First-principles data

With r2SCAN+rVV10, we obtain for MnRhTe (F-43m) a net magnetic moment μ of 1.4 μB per atom.
With r2SCAN meta-GGA, we obtain for LiFe3Co3P4 (P-6m2) a net magnetic moment μ of 0.0 μB per atom.
Calculations on CeMn2Ge2N (P4/mmm) with r2SCAN meta-GGA yield a net magnetic moment μ of 1.3 μB per atom.
Calculations on W3ReB4 (Amm2) with r2SCAN meta-GGA yield a net magnetic moment μ of 0.0 μB per atom.
With r2SCAN meta-GGA, we obtain for HoAu (Pm-3m) (remark: 4f moments left out) a net magnetic moment μ of 0.0 μB per atom.
With r2SCAN meta-GGA, we obtain for NaCl-type GdP a net magnetic moment μ of 0.0 μB per atom.
Calculations on BeAl2VO6 (Pnma) with r2SCAN+U (remark: the magnetic order is undecided) yield a net magnetic moment μ of 0.1 μB per atom.
With r2SCAN+rVV10, we obtain for MgAl2O4 spinel (Fd-3m) a net magnetic moment μ of 0.0 μB per atom.